DFT results

## rhombohedral SbI3 (space group R-3)
PBE+D3(BJ) results
εs: 16.1
experiment: static permittivity 9.1 (at 375 MHz)